Compound; Space group; Case; Functional; Calculated Eg [eV]; experiment
TaCu; Pmmn; -; HSE06; 0.0; -
LuLaSe₂F₂; Amm2, No. 38; -; HSE06; 3.4; -
IrAuTe₂; R3̄m, No. 166; -; SCAN; 0.2; -
Ca₂MgF₆; P3̄1m, No. 162; +1.5% uniaxial strain along [0001]; HSE06; 9.1; -
Al₃NiPtCu; P4mm, No. 99; -; rSCAN; 0.0; -
1T-MnSe₂; P3̄m1, No. 164; -; LDA (VWN); 0.0; -
TlBa₂AgI₆; R3, No. 146; on the lattice of KBa2TlI6; HISS; 4.3; -
RuSrO₃; I4/mcm, No. 140; +1% biaxial strain in the (110) plane; WC; 0.0; unstrained RuSrO3 (phase not stated): band gap = 0 eV (metallic, no gap)
Bi₂Zn₂Sr; P3̄m1, No. 164; -; HSE06; 0.0; -
In3GaTeS3; Pm; +1% biaxial strain in the (001) plane; HSE06; 1.9; -
NiCuSb; P4/nmm, No. 129; -; PBEsol+DMFT; 0.0; -
Hf2ZrC2N; I4mm; -; PBEsol; 0.0; -
PtRh₂Mo₃; P4/mmm, No. 123; on the lattice of V3Rh2Pt; HSE06; 0.0; -
SnAgAuPd₂; P3m1, No. 156; -; HSE06; 0.0; -
Au₃YB₂; P6/mmm, No. 191; -; r2SCAN; 0.0; -
TaLaCa₂O₆; C2/m, No. 12; -; HSE06; 4.9; -